Calculated properties

formula; space group; functional; remark; E_f [eV per atom]
ZnCd2Ca2Te5; R3m; r2SCAN; -; -0.9
ZnHg2MgO4; Cm; PBEsol; -; -1.1
Pt2Sn2S7Te; Cm; HSE06; -; -0.4
InScS2; P63/mmc; r2SCAN; -; -1.5
Ga7PAs5Sb; R3m; PET-OMat-S (machine-learned potential); -; -0.3
AlIn4P5; I-4m2; r2SCAN; -; -0.4
NiLa2; I4/mcm; LDA; -; -0.2
Cu5AgPt4; Pmmm; r2SCAN; -; -0.1
Ag2AuNi; R3m; PET-OMat-S (machine-learned potential); -; 0.1
Ru2MoZr3Si3; Amm2; r2SCAN; -; -0.9
AlMoGe; P3212; HSE06; -; -0.3
AgAuCaSr; Amm2; HSE06; doubtful: it includes the strain energy of another functional's geometry; -0.5
ZnBeS2; P-4m2; LDA; -; -1.0
ZnCd5Se4Te2; P3m1; r2SCAN-L; -; -0.6
Ga3W; Pmm2; PBEsol; -; 0.1
chalcopyrite FeAgSe2; -; HSE06; -; -0.4